DFT results

unsupported (001) nanosheet comprising 6 cationic layers of antipolar Pbca-ZrO2, planes indexed using lattice constants 10.1, 5.3, 5.1 Å, after adsorption of 2 HF on each face of the 53 Å² cell | r2SCAN on r2SCAN+rVV10 geometries (remark: not checked against measurements) | surface energy per unit area (mean of both faces, relative to the crystal and free HF at 0 K): 0.11 J/m2 | E_rel w.r.t. monoclinic P21/c bulk and HF(g) at 0 K: 71.2 meV per cation | energy of the parent bulk crystal relative to the bulk monoclinic (P21/c) phase: 39.8 meV per cation